the gas-phase dissociative ionization e⁻ + CdCl2 → CdCl⁺ + Cl + 2 e⁻ was studied in r²SCAN-D4//ωB97X-D3(BJ) (remark: not checked against measurements), where its 0 K thermochemical limit for the reaction equals 12.63 eV.